Computed values

compound, functional, energy of the magnesium compound's zinc blende above its rock salt in PBE+D3 [meV per formula unit], energy of the host's rock salt above its zinc blende in PBE+D3 [meV per formula unit]
B4 zinc(II) oxide, PBE+D3, 327, 199